Simulation summary

formula	space group	functional	remark	E$_{mix}$ (ref. YSc$_5$N$_6$ and YAl$_5$N$_6$, both P2/m) [meV/atom]
monoclinic Al$_3$Sc$_2$YN$_6$	P2/m	HSE06	doubtful: it includes the strain energy of another functional's geometry	160.2